[RPBE] C diffusion along the coincidence interface of Cu(111) with W(110), matched at 10:8 surface cells, rotated by 5.3°, W strained by -0.3% and -2.3% (remark: the same calculation in r2SCAN missed its lab check; an idealized interface): migration activation energy E_m of the C interstitial along [-101] = 1.12 eV, migration activation energy E_m of the C interstitial along [1-21] = 1.10 eV
[RPBE] C diffusion along the Σ3(111)[1-10] symmetric tilt GB in bcc Ta (remark: the same calculation in r2SCAN missed its lab check): migration activation energy E_m of the C interstitial along [1-10] = 2.19 eV, migration activation energy E_m of the C interstitial along [11-2] = 2.19 eV